Crystal; Space group; Theory; Remark; Cell volume per atom [Å³/atom]
Ti2SnN; R-3m; DFT-PBEsol; -; 14
monoclinic RbNaCdO₂; C2/m, no. 12; DFT-PBEsol; -; 18
HfP2O6F2; P-3m1; r²SCAN+D3(BJ); -; 14
trigonal Sb₃AlN₃P; P3m1, no. 156; MACE-MPA-0 (machine-learned potential); doubtful: it relaxed to a cell whose proportions differ from the given one's by over 8%; 22